We ran RPBE//r2SCAN+rVV10 on the removal of one surface atom as SiCl4(g) on bare buckled-dimer Si(100), p(2×2) cell, following HCl adsorption to 6.8 × 10¹⁴ molecules cm⁻² (A = 1.18 nm² per surface cell) (remark: not checked against measurements; a rebuilt layer, which a real surface needn't reach; an upper bound) and found that its removal energy (at the easiest site found, with any ligands taken from the surface) is 1.82 eV.